With DFT (PBEsol), we obtain for In2GaBAs4 (I-4) (biaxially strained by +1% in the (100) plane) a length of lattice vector c of 11.16 angstrom, a calculated density of 5.604 g/cm^3, a mean nearest-neighbour distance of 2.288 angstrom, a smallest first-neighbour distance of arsenic of 2.111 angstrom, a longest As–neighbour distance in the first coordination sphere of 2.113 angstrom and an out-of-plane strain ε⊥ for the (100) orientation of -0.958 %.
With DFT (r2SCAN), we obtain for LiMnF3 (R-3) (-1.5% biaxial strain in the (11-20) plane) a length of lattice vector c of 13.67 angstrom, a calculated density of 3.664 g/cm^3, a mean nearest-neighbour distance of 1.979 angstrom, a smallest first-neighbour distance of lithium of 1.947 angstrom, a longest Li–neighbour distance in the first coordination sphere of 2.145 angstrom and an out-of-plane strain ε⊥ for the (11-20) orientation of 1.556 %.
With PBE+D3(BJ), we obtain for InTe (P6_3/mmc) ([11-20] axis strained uniaxially by -0.8%) a length of lattice vector c of 17.61 angstrom, a calculated density of 5.704 g/cm^3, a mean nearest-neighbour distance of 2.821 angstrom, a smallest first-neighbour distance of tellurium of 2.855 angstrom, a longest Te–neighbour distance in the first coordination sphere of 2.859 angstrom and a ⟨ε⊥⟩ of 0.196 %. Experimentally, unstrained InTe (tetragonal, I4/mcm) has a density of 6.29 g/cm³.
With DFT (PBEsol), we obtain for LiOsO3 (R-3c) (biaxially strained by -1.5% in the (10-10) plane) a length of lattice vector c of 12.82 angstrom, a calculated density of 8.485 g/cm^3, a mean nearest-neighbour distance of 1.897 angstrom, a smallest first-neighbour distance of lithium of 1.883 angstrom, a longest Li–neighbour distance in the first coordination sphere of 1.894 angstrom and an out-of-plane strain ε⊥ for the (10-10) orientation of 1.408 %. As measured, unstrained LiOsO3 (centrosymmetric R-3c) has a = 5.07, c = 13.224 Å (300 K, neutron diffraction).
With rev-vdW-DF2, we obtain for W2SeTe3 (P3m1) (remark: doubtful) a length of lattice vector c of 13.86 angstrom.
Calculations on HgZnSSe (P3m1) (biaxially strained by -2.4% in the (10-10) plane) with DFT (PBEsol) yield a length of lattice vector c of 19.73 angstrom, a calculated density of 6.686 g/cm^3, a mean nearest-neighbour distance of 2.436 angstrom, a smallest first-neighbour distance of selenium of 2.421 angstrom, a longest Se–neighbour distance in the first coordination sphere of 2.605 angstrom and an out-of-plane strain ε⊥ for the (10-10) orientation of 2.731 %.
With DFT (PBE), we obtain for VNbMo2O10 (P4mm) (remark: doubtful) a length of lattice vector c of 4.448 angstrom.
With DFT (PBE), we obtain for Ge3HfTi2O9 (P4mm) (remark: doubtful) a length of lattice vector c of 13.88 angstrom.
Calculations on LaNdH6 (R-3m) ([11-20] axis strained uniaxially by -1%) with DFT (PBE) yield a length of lattice vector c of 18.95 angstrom, a calculated density of 5.904 g/cm^3, a mean nearest-neighbour distance of 2.338 angstrom, a smallest first-neighbour distance of hydrogen of 2.324 angstrom, a longest H–neighbour distance in the first coordination sphere of 2.748 angstrom and a ⟨ε⊥⟩ of 0.272 %.
With DFT (PBE), we obtain for Hf4Zr3C3N4 (I4mm) (-1% uniaxial strain along [100]) a length of lattice vector c of 32.36 angstrom, a calculated density of 10.49 g/cm^3, a mean nearest-neighbour distance of 2.287 angstrom, a smallest first-neighbour distance of carbon of 2.266 angstrom, a longest C–neighbour distance in the first coordination sphere of 2.324 angstrom and a ⟨ε⊥⟩ of 0.226 %.
Calculations on GaP (P6_3/mmc) with rev-vdW-DF2 (remark: doubtful) yield a length of lattice vector c of 7.470 angstrom.
Calculations on FeBC (P63mc) with DFT (PBE) (remark: doubtful) yield a length of lattice vector c of 7.522 angstrom and a mean Fe-site bond distance (CN = 14) of 2.456 angstrom.